Within r2SCAN meta-GGA, InAlN2 [Pna21] is found to have a lattice thermal conductivity κa at 300 K from r2SCAN BTE calculations of 49.74 W/m-K, a lattice thermal conductivity along the b axis at 300 K (BTE, r2SCAN) of 53.87 W/m-K, a lattice thermal conductivity along the c axis at 300 K (BTE, r2SCAN) of 52.56 W/m-K, a r2SCAN BTE mean free path Λ50 at 50% thermal conductivity accumulation at 300 K of 596.6 nm, an isotope-pure κph at T = 300 K, averaged over directions (BTE, r2SCAN) of 52.31 W/m-K and a fractional four-phonon contribution to the inverse lifetime of heat-carrying phonons at 300 K from Boltzmann transport theory at the r2SCAN level of 3.0 %. Within r2SCAN+rVV10, β-Nb₂N is found to have a transport spin polarization (negative if minority spins dominate) of 0.00 %, an rms Fermi velocity of 4.59 10⁵ m/s, a smallest principal value of the plasma frequency tensor of 3.58 eV, a ρλ product of 15.1 10⁻¹⁶ Ω m², a product of bulk resistivity and mean free path along the most favourable axis of 11.8 10⁻¹⁶ Ω m² and a resistivity–mean free path product along the least favorable axis of 17.6 10⁻¹⁶ Ω m².